First-principles data

According to r2SCAN+rVV10, Br1 Hg1 I1 (Cmc2₁) has a hole mass (along b) of 0.96 m_e, a hole mass (along a) of 1.4 m_e and a hole mass (along c) of 9.4 m_e.
At the r2SCAN+U+rVV10 level, Cl3 Co1 Cs1 (P6₃/mmc) shows a hole mass (in the ab plane) of 4.0 m_e and a hole mass (along c) of 2.2 m_e.
At the r2SCAN+U level, At1 Ba1 Ni1 O6 (C2) shows a site moments (Ni) of 0.99 μB.
According to r2SCAN, Ga1 O6 P1 Yb2 (I4/m) has a net spin moment (with spin-orbit coupling) of 0.14 μB per formula unit.
At the r2SCAN level, Ag1 F4 Sr1 (I4₁/a) shows a field gradient Vzz (Ag) of -9.22 ×10²¹ V/m², a field gradient's asymmetry (Ag) of 0.00, a field gradient Vzz (Sr) of 0.23 ×10²¹ V/m², a field gradient's asymmetry (Sr) of 0.00, a quadrupole coupling size (Sr) of 1.73 MHz and a highest NQR line (Sr) of 0.288 MHz.
According to r2SCAN, LaMgAgSn2 (I-4m2) has a density of 6.61 g/cm³.
At the r2SCAN+rVV10 level, K2Ga2As3 (P21/c) shows an energy of formation of -0.59 eV per atom.
According to r2SCAN, Ge2 In3 Mg3 Pd1 (P6̄2m) has a field gradient Vzz (Mg) of -0.67 ×10²¹ V/m², a field gradient's asymmetry (Mg) of 0.14, a quadrupole coupling size (Mg) of 3.25 MHz, a highest NQR line (Mg) of 0.970 MHz, a field gradient Vzz (Pd) of 4.88 ×10²¹ V/m² and a field gradient's asymmetry (Pd) of 0.00.
According to r2SCAN, C1 Dy1 Ru2 Si1 (Cmcm) has an electrons per atom (filled shells, Dy 5d) of 2.1, an electrons per atom (filled shells, Ru 4d) of 7.3, a band centre from the Fermi level (filled shells, Ru 4d) of -3.05 eV, an electrons per atom (filled shells, Si 3p) of 2.8, a band centre from the Fermi level (filled shells, Si 3p) of -3.74 eV and an electrons per atom (filled shells, C 2p) of 3.0.
At the r2SCAN level, Ag2 Al7 Ca3 (R3̄m) shows a unscreened plasma energy of free electrons of 4.75 eV, a least unscreened plasma energy over polarisations of 3.52 eV, a lowest plasmon of 12.82 eV, a plasmonic quality −ε1/ε2 at 633 nm of 0.28, a sunlight absorbed by an opaque piece of 35 % and a daylight through a 10 nm film of 22 %.
At the r2SCAN level, Rh3 Ru1 (P4/mmm) shows an interband ε2 (0.5 eV) of 190, an interband ε2 (0.75 eV) of 104, an interband ε2 (1 eV) of 68, an interband ε2 (1.25 eV) of 56, an interband ε2 (1.5 eV) of 50 and an interband ε2 (2 eV) of 35.
According to r2SCAN+rVV10, C₈H₁₂CuN₆O₆ (P1̄) has a site moments (Cu) of 0.62 μB.
At the r2SCAN level, B1 Ir1 Ni2 (Cmcm) shows an elastic constant (C44) of 71.6 GPa, an elastic constant (C55) of 133 GPa and an elastic constant (C66) of 134 GPa.
According to r2SCAN, Ag2 In2 S5 Zn1 (Cm) has a hole mass (along b) of 0.31 m_e and a hole mass (along c) of 1.7 m_e.
At the r2SCAN+U level, Fe3 Mn1 O24 P6 Sn2 (R3) shows an energy above hull of 88 meV/atom, a density of 3.86 g/cm³ and a formation energy with spin-orbit coupling of -2.179 eV/atom.
At the r2SCAN+U level, Fe3 O14 P4 (P2₁/c) shows a net moment of 0.00 μB per atom.